Computed values

According to GGA-PBEsol, hexagonal Sn₂AuNi₃ in P6₃/mmc, hexagonal has an energy relative to the P6/mmm order with 67% unlike pairs of -76.31 meV/atom.